Simulation summary

- a-SiO₂ (4.1 OH/nm²), reaction [C4H7O2]* + Hf(NMe2)4 → NMe2* + [C4H7O2]Hf(NMe2)3 (Hf(NMe2)4 = tetrakis(dimethylamido)hafnium) at a full inhibitor layer of butanoic acid (bound by nPrCOOH + OH* → C4H7O2* + H2O; 3.4 per nm²), surface cell area 1.45 nm²: optB88-vdW//r2SCAN+rVV10 (remark: not checked against measurements; one patch of a glass that a learned potential made; the separated products may be too high; the slab has a lower form) reaction energy (from the separated reactants to the separated products) -0.15 eV
- gaseous GaCl2(NEt2), name: dichloro(diethylamido)gallium: ωB97X-D3(BJ) zero-point energy 3.886 eV
- amorphous Ga-Zn-O with Ga:Zn = 1:5, O atom (bonded to 4 Zn; 2.76 Å from the defect) at interstitial H (charge -1; as a hydroxyl; nearest metals Zn at 2.5 Å, Zn at 2.5 Å, Zn at 2.6 Å, Zn at 2.6 Å and Zn at 3.1 Å): HSE06 on r2SCAN geometries (remark: such values missed their lab check; a learned potential made the glass; metals trap two of the electrons, and in HSE06 such forms are almost never as stable as charge +1; includes a lasting rearrangement of the glass) quadrupole coupling C_Q of ¹⁷O 3.59 MHz
- 180° domain wall parallel to (11-20) in MgTe (wurtzite, P6_3mc), armchair IDB, -3% biaxial strain in the c-plane: LDA on r2SCAN+rVV10 geometries (remark: not checked against measurements) wall energy 109 mJ/m², barrier for the whole wall to move one step 107.0 mJ/m²
- CH₂CHCHCH₂ on the Si-terminated (111) surface of C54-phase TiSi₂: rev-vdW-DF2 (remark: this method missed its lab check on binding energies) harmonic free energy of adsorption at 10 Pa (200 °C) 0.14 eV, harmonic free energy of adsorption at 10 Pa (300 °C) 0.42 eV, harmonic free energy of adsorption at 10 Pa (400 °C) 0.69 eV
- vapor-phase oxidative addition (OA) step Co(CO)₂(NO) + CH₃OH → CoH(CH₃O)(CO)₂(NO): ωB97X-D3(BJ) (remark: spin-contaminated; a species has a lower, rearranged form; the path may end in a higher isomer of the product) Hirshfeld charge on the Co in the product 0.07 e
- the third transition state in the aqueous cleavage of the Si-O bond of Si(OSiH3)2F-OSiH3 (a cluster model of SiO2) by HF with HCl, 3 further explicit waters, etchant at 1 mol/L, its parts already together, associative path; at this point: Si-O breaks: ωB97M-V/SMD//B3LYP-D4 Si-O Wiberg bond order (bond to the leaving group) 0.20, intrinsic atomic orbital charge on the central Si 2.01 e, intrinsic atomic orbital charge on the leaving O -0.86 e
- amorphous MoO3 with 4.1 OH per nm² (a model of molybdenum's native oxide), reaction O-H* + MoO2Cl2 → O-MoO2Cl* + HCl at a full inhibitor layer of aniline (bound by aniline + OH* → C6H6N* + H2O; 2.7 per nm²), 1.46 nm² cell, gas at 10 Pa: transition-state theory on optB88-vdW//r2SCAN+rVV10 (remark: not checked against measurements; from a constrained structure, not a true saddle; one patch of a glass that a learned potential made; with estimated vibrations) log10 of the net rate per site in s⁻¹, ignoring competing reactions (250 °C) -1.1, log10 of the net rate per site in s⁻¹, ignoring competing reactions (400 °C) -1.1, log10 of the net rate per site in s⁻¹, ignoring competing reactions (550 °C) -1.0
- SiMe3(NHSiMe3) adsorbed on Si(100)-(2×1), with one H on each dimer atom, undissociated, 0.85 molecules/nm²: r2SCAN+rVV10 shortest nonbonded distance from adsorbate N to surface H 2.71 Å
- gaseous triaz, name: the neutral radical of the 1,3-diisopropyltriazenido ligand: binary-encounter-Bethe (BEB) theory on Hartree-Fock orbitals with an ωB97M-V threshold (remark: not checked against measurements) total electron-impact ionization cross section at 10 eV 0.295 Å², total electron-impact ionization cross section at 12 eV 0.670 Å², total electron-impact ionization cross section at 15 eV 1.88 Å², total electron-impact ionization cross section at 20 eV 5.99 Å², total electron-impact ionization cross section at 30 eV 12.7 Å², total electron-impact ionization cross section at 50 eV 18.8 Å²
- reaction CoCp2(g) + 5 H2(g) → Co(s) + 2 CH3CHCH2(g) + 2 C2H4(g): r2SCAN+rVV10//rev-vdW-DF2 (remark: this method missed its lab check, putting depositions too far uphill) electronic reaction energy -2.25 eV, reaction free energy with each gas at 1 bar (200 °C) -0.91 eV, reaction free energy with each gas at 1 bar (300 °C) -0.80 eV, reaction free energy with each gas at 1 bar (400 °C) -0.67 eV
- a parallel bilayer of MoSe2 sliding from AbA BcB to AbA CaC stacking, at +2% biaxial strain, sites lettered from the bottom, anions in capitals: rev-vdW-DF2 (remark: the same calculation in r2SCAN+rVV10 missed its lab check; sensitive to the choice of valence shells) width of a shear domain wall (Frenkel-Kontorova model) 3.40 nm
- clean (111) surface of copper, reaction [C6H3N3]H* + RuO4 → [C6H3N3]ORuO2(OH)* at a full inhibitor layer of benzotriazole (bound by benzotriazole → C6H4N3* + ½ H2; 4.7 per nm²), surface cell area 1.48 nm², p = 10 Pa: transition-state theory on optB88-vdW//r2SCAN+rVV10 (remark: not checked against measurements; from a constrained structure, not a true saddle; with estimated vibrations) log10 of the reverse rate constant in s⁻¹ (250 °C) -3.2, log10 of the reaction probability per collision (250 °C) -4.8
- aqueous conversion of [Zn(C2O4)(OH)(H2O)2]⁻ (distorted trigonal bipyramidal, singlet, ligand bound by 2 carboxyl O) to [Zn(C2O4)(OH)(H2O)3]⁻ (octahedral, singlet, ligand bound by 2 carboxyl O), balanced by liquid water; ligand, in any protonation state: oxalate: r2SCAN-D4/SMD//B3LYP-D4 with no outer waters (remark: not checked against measurements) standard Gibbs energy change at 25 °C 9.6 kJ/mol
- 4H-SiC (P63mc), Ru on Si's site, on the 2b site with 4 C neighbours at a mean 1.89 Å: r2SCAN meta-GGA (remark: the spin is unsure) unpaired electrons (charge +2) 2, unpaired electrons (charge +1) 1, unpaired electrons (charge 0) 0.0, unpaired electrons (charge -1) 1, local moment on the Ru atom (charge +2, in its PAW sphere) 1.17 μB, local moment on the Ru atom (charge +1, in its PAW sphere) 0.68 μB
- gaseous NbF2Cl⁺, doublet, cation of: chlorodifluoroniobium: ωB97X-D3(BJ) Hirshfeld charge on the Nb atom 1.23 e, Hirshfeld charge on each F atom -0.14 e, Hirshfeld charge on the Cl atom 0.04 e, Hirshfeld spin population on the Nb atom 0.96, Hirshfeld spin population on each F atom 0.01, Hirshfeld spin population on the Cl atom 0.01